DFT results

Crystal & Space group & Case & measured & Functional & Remark & Result \\
\hline
(11-20)-oriented BeZn2Se2Te surface & P3m1 & 9.9 Å film & - & SCAN+rVV10 & - & conduction band minimum below the vacuum level 3.5 eV \\
NbW2 & Cmmm & - & - & SOGGA & - & calculated energy band gap 0.0 eV \\
(010)-oriented LaYCo2 surface & Amm2 & 6.0 Å film & - & WC & - & electronic DOS in a window of about ±0.2 eV centered on the Fermi energy 1.281 states/eV per atom \\
(010)-oriented Ag2TlAsS4 surface & I222 & 10.2 Å film & - & HISS & - & valence band maximum below the vacuum level 6.2 eV \\
KOsOCl4 & - & Cs substituting for K in a sheet, 1 in 4 & - & rVV10 & - & electronic DOS in a window of about ±0.4 eV centered on the Fermi energy 0.580 states/eV per atom; spin polarisation in the vicinity of the Fermi level -24.64 %; highest spin magnetic moment among all atomic sites 0.442 μ_B \\
AuCoO2 & P63/mmc & Co-site Pb, 25% Pb & - & hybrid DFT (HSE06) & - & calculated gap between the highest occupied and lowest unoccupied levels 0.000 eV \\
ScPd2In2 & P-3m1 & neutral Sc-on-In antisite, 30-atom cell & - & DFT (r2SCAN) & - & average nearest-neighbor outward relaxation at the defect site -0.008 angstrom; largest displacement of a host atom 0.105 angstrom \\
Fr2LiAlF6 & P-3m1 & neutral Ar in an interstitial position, 30-atom cell & - & DFT (r2SCAN) & - & calculated largest spacing between adjacent energy levels near the Fermi level 7.298 eV; calculated gap between the highest occupied and lowest unoccupied levels 7.298 eV \\
ThRu4P12 & Im-3 & neutral Ru vacancy, 34-atom cell, from the pure elements & - & hybrid DFT (HSE06) & doubtful: it includes the strain energy of another functional's geometry & formation enthalpy 6.9 eV \\
Zr2TiCN2 & P3m1 & - & - & optB88-vdW & - & electronic DOS in a window of about ±0.4 eV centered on the Fermi energy 0.339 states/eV per atom \\
Mg2Pd & I4/mcm & (100) surface, 12.6 Å film & - & PET-OMat-S (machine-learned potential) & - & surface energy per unit area 1.1 J m-2 \\
Mg3Ru2Ga3 & P-62m & neutral vacant Ru site, 24-atom cell, from the pure elements & - & DFT (PBEsol) & - & formation enthalpy 0.8 eV \\
Li2RaSiS4 & I-42m & neutral S-on-Si antisite, 32-atom cell & - & DFT (r2SCAN) & - & average nearest-neighbor outward relaxation at the defect site 0.146 angstrom; largest displacement of a host atom 0.152 angstrom \\
L10 VRh & - & - & - & hybrid DFT (HSE06) & - & electronic DOS in a window of about ±0.2 eV centered on the Fermi energy 0.800 states/eV per atom; avg. Fermi velocity vF 5.802 10⁵ m/s \\
aluminum nitride (AlN) & Fm-3m & - & AlN (2H, P63mc): band gap = 6.2 eV (direct) & HISS & - & calculated largest spacing between adjacent energy levels near the Fermi level 6.957 eV; calculated gap between the highest occupied and lowest unoccupied levels 6.957 eV \\
calcium metavanadate (CaV2O6) & C2/m & vanadium-site Re, 16.7% Re & - & hybrid DFT (HSE06) & - & calculated largest spacing between adjacent energy levels near the Fermi level 1.523 eV; calculated gap between the highest occupied and lowest unoccupied levels 1.253 eV; highest spin magnetic moment among all atomic sites 0.638 μ_B \\
Sr2CoTcO6 & I4/m & - & - & hybrid DFT (HSE06) & not the ground state & magnetic moment per atom 0.2 μ_B/atom \\
K2LiScCl6 & I4/m & - & - & DFT (PBEsol) & - & C33 41.07 GPa; C44 12.02 GPa; Poisson's ratio νH in the Hill approximation 0.299; polycrystalline P-wave velocity 4.188 km s⁻¹; shear sound speed (polycrystalline) 2.243 km s⁻¹; Debye characteristic temperature from elastic data 258.2 K \\
La3Pt3P2 & Cmcm & - & - & hybrid DFT (HSE06) & - & calculated energy band gap 0.0 eV \\
Ba3ScTa2O9 & P-3m1 & O-site F (next to 2 Ta), 1 in 18 & - & DFT (PBEsol) & - & electronic DOS in a window of about ±0.4 eV centered on the Fermi energy 0.236 states/eV per atom \\
(110)-oriented Pd5Ag4Zn surface & P4/mmm & 4.0 Å film & - & hybrid DFT (HSE06) & - & work function Φ 4.5 eV \\
(010)-oriented K2N2Cl surface & C2/m & 12.6 Å film & - & PET-MAD-S 1.6 (machine-learned potential) & - & surface energy per unit area 0.3 J m-2 \\
Sr2ScPd7P3 & I-4m2 & neutral P vacancy (4-fold site), 26-atom cell & - & hybrid DFT (HSE06) & - & electronic DOS in a window of about ±0.4 eV centered on the Fermi energy 0.325 states/eV per atom \\
LaNi2SbC & Cmcm & - & - & DFT (r2SCAN) & - & Debye characteristic temperature from elastic data 326.1 K \\
(11-20)-oriented TiIr2RhAl4 surface & R-3m & 4.3 Å film & - & DFT (r2SCAN) & not the ground state; doubtful & electronic DOS in a window of about ±0.2 eV centered on the Fermi energy 0.573 states/eV per atom \\
ZrV3Mo2Ge4 & Amm2 & - & - & DFT (PBEsol) & - & B0 183 GPa \\
(11-20)-oriented Y2Ga2Se surface & R-3m & 8.2 Å film & - & r²SCAN-L & - & calculated energy band gap 0.0 eV \\
(010)-oriented ReFeP surface & Pnma & 5.6 Å film & - & DFT (PBEsol) & - & average distance from each atom to its closest neighbor 2.247 angstrom; film thickness (nucleus to nucleus) 3.958 angstrom; shortest interatomic contact 2.183 angstrom \\
Mn4FeGe3 & P-31m & - & - & mBEEF & - & electronic DOS in a window of about ±0.4 eV centered on the Fermi energy 0.423 states/eV per atom; spin polarisation in the vicinity of the Fermi level -20.40 %; highest spin magnetic moment among all atomic sites 3.552 μ_B \\
NaBa4CuC2O10 & I-42m & neutral vacant Ba site, 36-atom cell & - & r²SCAN+D4 & - & calculated gap between the highest occupied and lowest unoccupied levels 0.792 eV \\
CaRh6Ge3Sb & P-6m2 & Ge-site Sn, 1 in 9 & - & BEEF-vdW & - & electronic DOS in a window of about ±0.4 eV centered on the Fermi energy 0.412 states/eV per atom \\
Ca4AuAg2 & R-3m & Ag-site Pt, 1 in 8 & - & DFT (r2SCAN) & - & electronic DOS in a window of about ±0.4 eV centered on the Fermi energy 0.639 states/eV per atom \\